First-principles data

Ti2NbIn2 in C2/m | r2SCAN+SOC | magnetocrystalline anisotropy constant 0.14 MJ/m³ | magnetocrystalline anisotropy energy 0.042 meV per magnetic atom
CuKS in Pnma | r2SCAN+SOC | undoped thermopower S at 900 K with relaxation time inversely proportional to the DOS -936 uV/K
Ni9Co2Cr in P4/mmm | r2SCAN+SOC | magnetocrystalline anisotropy constant 0.60 MJ/m³ | magnetocrystalline anisotropy energy 0.040 meV per magnetic atom | anisotropy field Ba 1.3 T | magnetic hardness parameter κ 0.75 | upper bound on (BH)_max 265 kJ/m³
amorphous Nb0.6Al0.4O2.1/GaN interface | r2SCAN meta-GGA (remark: a learned potential made the glass) | density of the insulating layer 3.451 g/cm3 | ε∞ of the gate dielectric 3.297
Y3Al5O12(110) [Ia-3d] covered by Zr(10-11) [P6_3/mmc] | r2SCAN+rVV10 (remark: this method failed a lab check: work of separation) | interfacial work of separation 2.41 J m-2
Ge/In0.0625Ga0.9375P0.6875Sb0.3125 on Ge(110) | HSE06+SOC | calculated band gap of In0.0625Ga0.9375P0.6875Sb0.3125 1.470 eV
AuEr in Cmcm | r2SCAN meta-GGA | gold electric field gradient (Vzz) 21.8 ×10²¹ V/m² | η of the EFG at Au 0.11 | Au NQCC (absolute value) 289 MHz | maximum gold nuclear quadrupole resonance (NQR) frequency 145 MHz
a-In–Ga–Zn–O (14.3 at.% In, 14.3 at.% Ga, 14.3 at.% Zn and 57.1 at.% O), Cu substitutional on Ga | HSE06 hybrid DFT (remark: this method failed its lab check; a learned potential made the glass) | site-to-site standard deviation of the ε(0/-1) transition level relative to the valence band maximum 0.13 eV
Pd3Te2Se6 in R-3 | r2SCAN meta-GGA | lowest plasmon energy 19.00 eV | hyperbolic bandwidth 0.00 eV
Tl(0001)–LiGaO2(100) interface | r2SCAN+rVV10 (remark: this method failed a lab check: a work of adhesion's change between two substrates) | interfacial work of separation 0.38 J m-2 | W_adh (upper limit 2 × metal surface energy) 0.38 J m-2 | wetting angle θ 101 deg
TiMnNa2Se4 in P2/m | r2SCAN+SOC | μ_orb of Mn (spins ∥ [−0.19 0 1]) 0.017 Bohr magnetons | μ_orb of Ti (spins ∥ [−0.19 0 1]) -0.016 Bohr magnetons | μ_orb of Mn (spins ∥ [1 0 0.43]) 0.013 Bohr magnetons | μ_orb of Ti (spins ∥ [1 0 0.43]) -0.014 Bohr magnetons
AlCoNb6 in Pm-3 | r2SCAN meta-GGA | ΘCW 8.9 K
BeAg2GeSe4 in I-4, H interstitial | HSE06 hybrid DFT | (+1/-1) CTL above the VBM 1.27 eV | (+1/-1) CTL below the CBM 0.43 eV
NASICON-type SrZr4P6O24, temperature: 300 K | r2SCAN meta-GGA | median mean free path of heat carriers 2.6 nm | κ-weighted median phonon relaxation time 1.4 ps
Ag2AuIn in I4/mmm | r2SCAN meta-GGA | silver electric field gradient (Vzz) 0.20 ×10²¹ V/m² | gold electric field gradient (Vzz) -10.3 ×10²¹ V/m² | η of the EFG at Au 0.02 | Au NQCC (absolute value) 136 MHz | maximum gold nuclear quadrupole resonance (NQR) frequency 67.9 MHz
Ba4Ti11O26 in P1, neutral Ti vacancy, site 1a at 0.12 0.87 0.32, Ti-rich | r2SCAN meta-GGA | formation energy before relaxation 16.20 eV | ΔM_tot 2 Bohr magnetons
GaTiSbO6 in P42nm | r2SCAN+SOC | undoped thermopower S at 900 K with relaxation time inversely proportional to the DOS -282 uV/K
Cu6PtPd in P4/mmm | r2SCAN meta-GGA | platinum electric field gradient (Vzz) -0.41 ×10²¹ V/m² | η of the EFG at Pt 0.00
Y2ScZn in P4mm | r2SCAN meta-GGA | Zn NQCC (absolute value) 2.25 MHz | maximum zinc nuclear quadrupole resonance (NQR) frequency 0.661 MHz
InTeSe3 in P2_1/m, free holes | r2SCAN+SOC (remark: The undoped crystal's own electrons and holes change the coefficient by 10 μV/K or more up to 10²¹ per cm³ at 300 K, up to 10²¹ at 600 K and up to 10²¹ at 900 K, and the second set's often at heavier doping and lower temperature too. Those values hang on the overlap, and on giving electrons and holes the same relaxation time. r2SCAN can close a real gap. HSE06 gives these bands no gap) | thermopower S with 1e+21 carriers/cm³ at 900 K 46 uV/K
MoCrSe4 in P-6m2 | r2SCAN+rVV10 | rms displacement of Cr along c at 298 K 0.099 Å | √⟨u_⊥c²⟩ of Cr at 298 K 0.080 Å | rms displacement of Mo along c at 298 K 0.086 Å | √⟨u_⊥c²⟩ of Mo at 298 K 0.065 Å | rms displacement of Se along c at 298 K 0.093 Å | √⟨u_⊥c²⟩ of Se at 298 K 0.083 Å
InS in P6_3/mmc, free holes | r2SCAN+SOC | thermopower S with 1e+21 carriers/cm³ at 900 K 75 uV/K
NpAuRbTe3 in Cmcm, 197Au Mössbauer spectroscopy | r2SCAN+rVV10 | ΔEQ(Au) -0.60 mm/s | gold electric field gradient (Vzz) -5.67 ×10²¹ V/m² | η of the EFG at Au 0.10
LiCrV(PO4)2F2 in P1 | r2SCAN+U shifted to the HSE06 gap | photon energy at which the direct absorption coefficient reaches 10 μm⁻¹ 3.03 eV
Mg23La6P in Fm-3m, neutral missing La atom, at the La-rich extreme | r2SCAN meta-GGA (remark: ends as Mg on La's site, 4.4 Å from a vacancy of Mg) | energy of formation 2.43 eV
cubic BaSnO3 in Pm-3m, Cl on O's site, in the growth that favours it most | r2SCAN with HSE06 band edges (remark: further charges may be stable) | formation energy at the VBM for charge state +1 0.18 eV
Fe5Si2B in I4/mcm | r2SCAN+SOC | magnetocrystalline anisotropy constant 2.02 MJ/m³ | magnetocrystalline anisotropy energy 0.21 meV per magnetic atom
IrCoMn2Ti2Ge2 in P-4m2, 193Ir Mössbauer spectroscopy | r2SCAN meta-GGA | ΔEQ(Ir) 0.29 mm/s | iridium electric field gradient (Vzz) 1.86 ×10²¹ V/m² | η of the EFG at Ir 0.00
CrLa2O6 in C2/c, n-type conduction | HSE06+SOC (remark: The electrons are so heavy that they may hop rather than move in bands, which the calculation assumes) | maximum PF/τ at 300 K 11 ×10¹⁰ W/(m K² s) | maximum PF/τ at 600 K 15 ×10¹⁰ W/(m K² s) | maximum PF/τ at 900 K 15 ×10¹⁰ W/(m K² s)
Os2MgSr3O9 in P-3m1 | r2SCAN meta-GGA | Os NQCC (absolute value) 14.5 MHz | maximum osmium nuclear quadrupole resonance (NQR) frequency 7.25 MHz
CdAg2SiSeS3 in Cm | r2SCAN meta-GGA | 1D u_rms(Ag) at 0 K 0.058 Å | 1D u_rms(Cd) at 0 K 0.049 Å | 1D u_rms(Si) at 0 K 0.049 Å | 1D u_rms(Se) at 0 K 0.047 Å | 1D u_rms(S) at 0 K 0.054 Å
VFeSb in P-3m1 | r2SCAN meta-GGA | iron electric field gradient (Vzz) 5.60 ×10²¹ V/m² | η of the EFG at Fe 0.00 | antimony electric field gradient (Vzz) 2.06 ×10²¹ V/m² | η of the EFG at Sb 0.00 | Sb NQCC (absolute value) 27.1 MHz | maximum antimony nuclear quadrupole resonance (NQR) frequency 8.12 MHz